Crystal & Space group & Method & Result \\
\hline
Ir$_6$Th$_2$B$_3$ & Pmm2 & PBEsol & energy of formation -0.68 eV/atom \\
Mo$_2$WS$_6$ & Cm & r2SCAN+D4 & holes' least distance to the next band, among the states near their edge 0.60 eV; hole mass in the lightest direction 0.78 mₑ; hole mass in the heaviest direction 0.88 mₑ; holes' distance to the next band at their edge 0.70 eV; mean hole mass within the layers 0.78 mₑ \\